{"compound": "RhTe2S6", "space_group": "C2/m", "method": "r2SCAN+rVV10", "width of hyperbolic range [eV]": 0.10, "mean interband ε2 from 800 to 2500 nm": 6.7}
{"compound": "Mg2Cu2Zn", "space_group": "Immm", "method": "r²SCAN", "width of hyperbolic range [eV]": 0.00, "mean interband ε2 from 800 to 2500 nm": 34}